DFT results

Formula & Space group & Case & Theory & Remark & Result \\
\hline
SrLa$_{5}$Ag$_{6}$ & Cmmm & (100) face, 8.0 Å slab & WC & doubtful: it includes the strain energy of another functional's geometry & specific surface energy 0.95 J/m^2 \\
TaMo$_{2}$CrN$_{2}$ & P4mm & substitutional S impurity at the N site (next to 4 Cr, 1 Mo and 1 Ta), 1 out of 8 & DFT (r2SCAN) & - & ΔE$_{sub}$ 1.36 eV \\
stannite-type Cu$_{2}$ZnSnS$_{4}$ & - & substitutional Mo impurity at the Zn site, 1 out of 5 & CAM-B3LYP & - & maximum spin magnetic moment on a single atom 1.014 Bohr magnetons \\
InGa$_{2}$Al$_{5}$P$_{8}$ & Pm & substitutional B impurity at the Al site (site 3 of 5), 1 out of 10 & DFT (PBEsol) & - & ΔE$_{sub}$ 1.59 eV \\
Zr$_{5}$Si$_{2}$As & Fmmm & neutral native Si interstitial, 32 atoms/cell & DFT (r2SCAN) & - & N(E) within ~0.4 eV of E$_{F}$ 0.651 states/eV per atom \\
RbAuC$_{2}$ & P4/mmm & (110) face, 15.8 Å slab & optB88-vdW & - & electron affinity χ 2.94 eV \\
BaVS$_{3}$ & C222$_{1}$ & (110) face, 22.9 Å slab & hybrid DFT (HSE06) & - & total magnetic moment per atom 0.20 μB per atom \\
K$_{2}$PtH$_{4}$ & P4$_{2}$/mnm & - & HISS & - & calculated E$_{gap}$ 4.81 eV \\